gaseous GeF3(NH2)⁻, doublet, anion of: aminotrifluorogermane | ωB97X-D3(BJ) | largest F-Ge-N angle 108 degrees